formula	case	method	remark	valence band maximum below the vacuum level [eV]
ordered AlSe0.5S0.5	2D sheet	PW91	doubtful	6.08